crystal	system	method	remark	r(B_attacked–N_leaving) [Å]	separation between the B under attack and the incoming molecule's O [Å]	O(molecule)–H(transferred) distance [Å]	distance between the leaving-group nitrogen and the transferring hydrogen [Å]
amorphous SiBCN with 8% H (modelled as Si28B24N54C8H10)	reaction B-N + H2O → B-OH + H-N of one molecule with one B-N bond, at one 1.43 Å bond picked as typical, with the attacked B bonded to 3 N, and the leaving N to 3 B at angles of 111° and 123° to the bond, in the product	r2SCAN+rVV10	the glass is a bond-switching model; the attacked bond doesn't fully break	1.62	1.43	3.23	1.03